{"compound": "gallium nitride", "system": "(In_Ga + Mg_Ga) complex, charge 0, spin 1/2, about C1 symmetry, nucleus: Ga with 4 N at 1.91 to 1.96 Å, 1.91 Å from the atom with the most spin, the 3rd highest in isotropic coupling's size of 3 such", "method": "r2SCAN on HSE06 geometries", "remark": "may not be the lowest state of this charge; the cell is far too small for this state; sensitive to the k-mesh", "e²qQ/h for ⁶⁹Ga [MHz]": -8.96, "Voronoi spin population of the atom [electrons]": -0.001}